Within rev-vdW-DF2, Ti(C6H6)2(ads) on C54-TiSi2(111) (Si-term., 8.8 Cl/nm² preadsorbed) (surface cell area 1.82 nm²) (remark: this method missed its lab check on clean surfaces; the surface itself rearranges; an adsorbed state may be short-lived; the layer has a lower arrangement that the search missed; may include a further rebuilding of the surface; it binds differently on the clean surface) is found to have a change in adsorption energy from the clean surface (positive if weaker) of -0.27 eV.

A Ti atom (in I3Ti; bonded to 3 I, and to Cl of the surface) of reacted TiI4 (split into ClI3Ti (with Cl from the slab, with no bond to the surface) and I (on Si)) on dimerized Si(100) (2×1) with a monolayer of Cl, one on each dimer atom (coverage = 0.85/nm2) was studied in r²SCAN on r²SCAN+rVV10 geometries (remark: other products may be lower), where its Bader charge of Ti (ground state) equals 1.71 e.